AuCoS2 in P2/c / r2SCAN (remark: without LO-TO splitting) / ω_max(Γ): 408 cm^-1